Simulation summary

Within DFT (r2SCAN), ordered Ge$_{0.5}$Si$_{0.5}$C (P$\bar{6}$m2) (remark: doubtful: it includes the strain energy of another functional's geometry) is found to have an energy of formation of 0.5 eV/atom.
L10 NiFe (P4/mmm) (relaxed from P4/mmm) was studied in DFT (r2SCAN) (remark: doubtful: it includes the strain energy of another functional's geometry), where its energy of formation equals -0.1 eV/atom.
Within LAK, Ge2Sn9C (P3m1) (remark: doubtful: it includes the strain energy of another functional's geometry) is found to have an energy of formation of 0.5 eV/atom.
In$_5$AlAs$_2$Sb$_4$ (P3m1) was studied in PET-OMAD-S (machine-learned potential), where its energy of formation equals -0.1 eV/atom.
TiCrO2 (P-3m1) was studied in DFT-PBE, where its energy of formation equals -1.7 eV/atom.
Within DFT (LDA), Sr$_3$HfTi$_2$O$_9$ (P$\bar{3}$m1) is found to have an energy of formation of -3.6 eV/atom.
Within DFT-PBEsol, Ga$_2$AlP$_3$ (P3m1) is found to have an energy of formation of -0.5 eV/atom.
Within MACE-MPA-0 (machine-learned potential), LuSi$_2$NbO$_8$ (I$\bar{4}$m2) is found to have an energy of formation of -3.1 eV/atom.